Computed values

TlBa2SbO6 in Fm-3m
functional: r2SCAN with spin–orbit coupling
remark: The undoped crystal's own electrons and holes change the coefficient by 10 μV/K or more up to 10¹⁹ per cm³ at 300 K, up to 10²⁰ at 600 K and up to 10²¹ at 900 K, and the second set's often at heavier doping and lower temperature too. Those values, of which some even have their sign reversed, hang on the gap, and on giving electrons and holes the same relaxation time. r2SCAN usually makes a gap too narrow. HSE06 gives these bands a gap of 1.10 eV
S_undoped(300 K) with DOS scattering: -282 uV/K
S_undoped(600 K) with DOS scattering: -126 uV/K
S_undoped(900 K) with DOS scattering: -88 uV/K

hexagonal S₆SnTa₃ in P6₃/mcm
functional: HSE06 with spin–orbit coupling
S_undoped(300 K) with DOS scattering: 0 uV/K
S_undoped(600 K) with DOS scattering: -2 uV/K
S_undoped(900 K) with DOS scattering: -4 uV/K

rhombohedral In₄P₄SZn in R3m
functional: HSE06 with spin–orbit coupling
S_undoped(900 K) with DOS scattering: -760 uV/K

triclinic Cu₂O₄W in P1̄
functional: r2SCAN with spin–orbit coupling
remark: The undoped crystal's own electrons and holes change the coefficient by 10 μV/K or more up to 10¹⁹ per cm³ at 900 K, and the second set's often at heavier doping and lower temperature too. Those values, of which some even have their sign reversed, hang on the gap, and on giving electrons and holes the same relaxation time. r2SCAN usually makes a gap too narrow. HSE06 gives these bands a gap of 2.29 eV; The holes are so heavy that they may hop rather than move in bands, which the calculation assumes
S_undoped(600 K) with DOS scattering: -726 uV/K
S_undoped(900 K) with DOS scattering: -536 uV/K